DFT results

m-HfO2(001) on a-SiO2, Hf atom (bonded to 7 O at 2.04 to 2.48 Å; 4.6 Å from the defect's centre; 1.2 Å into the monoclinic HfO2 from the interface) at interstitial H (charge +1; 0.6 Å into the amorphous SiO2 from the interface) in a stack
functional: PBEsol ΔSCF on HSE06 geometries
remark: atoms' shifts narrowly missed their lab check; one small model of the interface; the frozen core made Hf's shifts 21% too large in test molecules
core-level Hf 4f binding-energy shift (relative to the mean line inside the monoclinic HfO2 without the defect): 0.75 eV
initial-state part of the Hf 4f shift (relative to the mean line inside the monoclinic HfO2 without the defect): 0.63 eV
final-state (screening) part of the Hf 4f shift (relative to the mean line inside the monoclinic HfO2 without the defect): 0.12 eV